Simulation summary

With Boltzmann equation in the hybrid HSE06, we obtain for BeB2S4 (space group I-4) (temperature: 300) a mean lattice thermal conductivity at 300 K by the Boltzmann equation in HSE06 of 63.62 W/(m K), a lattice thermal conductivity in its worst direction at 300 K by the Boltzmann equation in HSE06 of 56.47 W/(m K), a ratio of the best direction's lattice thermal conductivity to the worst's at 300 K by the Boltzmann equation in HSE06 of 1.38, a mean width of the phonons, as a share of their frequency, at 300 K by the Boltzmann equation in HSE06 of 0.34 % and a share of the lattice thermal conductivity that is tunnelling between modes at 300 K by the Boltzmann equation in HSE06 of 0.17 %.
Calculations on CsBi(CO3)2 (space group P-1) with rev-vdW-DF2 yield a formation energy of -1.61 eV/atom.
With r2SCAN+rVV10, we obtain for the (100) surface of K2Sn2S3 (space group I213) a surface energy of 0.32 J/m2.
With Boltzmann equation in r2SCAN+U, we obtain for KMoO2 (space group R-3m) (temperature: 300) a mean width of the phonons, as a share of their frequency, in r2SCAN+U at 300 K of 1.2 % and a share of the lattice thermal conductivity that is tunnelling between modes at 300 K by the Boltzmann equation in r2SCAN+U of 1.26 %.
With HSE06, we obtain for C$_2$H$_2$B$_3$N$_3$ (space group R3m, rhombohedral) a calculated least direct gap of 4.93 eV.
Calculations on Cu$_3$AuO$_2$ (space group R$\bar{3}$m, rhombohedral) with r2SCAN+U yield a shear modulus of 5 GPa and a Young's modulus of 16 GPa.
With r2SCAN+rVV10, we obtain for Pb2TeI2 (space group R-3m) a bulk modulus of 20 GPa.
With r2SCAN, we obtain for rock salt calcium sulfide (space group Fm$\bar{3}$m, cubic) a net magnetic moment of 0.00 μB/atom.
With HSE06, we obtain for RbScS$_2$ (space group R$\bar{3}$m, rhombohedral) a net magnetic moment of 0.00 μB/atom.
With r2SCAN, we obtain for LiRuGa$_2$ (space group Fm$\bar{3}$m, cubic) a calculated band gap of 0.00 eV.
With r2SCAN+D4, we obtain for NiAs-type titanium monoselenide a shear modulus of 72 GPa and a Young's modulus of 168 GPa.
With r2SCAN, we obtain for GaRhSe$_3$ (space group R3m, rhombohedral) an electronic permittivity by r2SCAN of 12.17.
Calculations on the (10-1) surface of CsKLiBiO3 (space group P21/m) with r2SCAN yield a surface energy of 0.24 J/m2.
With Boltzmann equation in r2SCAN+rVV10, we obtain for GaAl$_4$As$_5$ (space group R3m, rhombohedral) (temperature: 300) a mean lattice thermal conductivity in r2SCAN with dispersion forces at 300 K of 45.3 W/(m K), a lattice thermal conductivity in its worst direction at 300 K by the Boltzmann equation in r2SCAN of 29.29 W/(m K), a ratio of the best direction's lattice thermal conductivity to the worst's at 300 K by the Boltzmann equation in r2SCAN of 1.82, a mean width of the phonons, as a share of their frequency, at 300 K by the Boltzmann equation in r2SCAN of 0.29 % and a share of the lattice thermal conductivity that is tunnelling between modes at 300 K by the Boltzmann equation in r2SCAN of 0.14 %.
Calculations on iridium ditelluride (space group C2/m, monoclinic) with r2SCAN yield a width of the hyperbolic range of photon energy of 0.09 eV, a chroma C* of 2, a lightness L* of 76, a redness a* of -1, a yellowness b* of -2 and a least plasma energy over polarisations of 1.25 eV.
With r2SCAN, we obtain for KBaTiNbO$_6$ (space group R3m, rhombohedral) an electronic permittivity of 5.11, a lowest optical vibration at Γ of 147 cm⁻¹, a highest vibration at Γ, with the longitudinal shift of 839 cm⁻¹ and a mean frequency of the polar vibrations of 218 cm⁻¹.